Computed values

[PBEsol] In2Ga2AlP5 (Imm2), (010) surface, 6.0 Å film: surface energy γ = 0.9 J m⁻²
[PBE] 6H-zinc monosulfide (P6_3mc), (10-10) facet, 7.8 Å film: surface energy γ = 0.7 J m⁻²
[r2SCAN] Sn2Ni3Sb2 (C2/m), (110) facet, 11.3 Å film (remark: doubtful: it includes the strain energy of another functional's geometry): surface energy γ = 0.8 J m⁻²
[MACE-MPA-0 (machine-learned potential)] CCOC (Ca2CuO2Cl2) (I4/mmm), (100) facet, 9.5 Å film: surface energy γ = 0.8 J m⁻²
[rVV10] MnP-type zirconium monotelluride (Pnma), (100) facet, 11.1 Å film: surface energy γ = 1.4 J m⁻²
[PET-OMAD-S (machine-learned potential)] Zr3HfN4 (P-6m2), (11-20) facet, 4.7 Å film: surface energy γ = 2.6 J m⁻²
[PBEsol] TiZrN2 (R-3m), (11-20) facet, 6.2 Å film: surface energy γ = 2.9 J m⁻²
[PET-OMAD-S (machine-learned potential)] fcc lanthanum metal (Fm-3m), (001) facet, 15.4 Å film: surface energy γ = 0.6 J m⁻²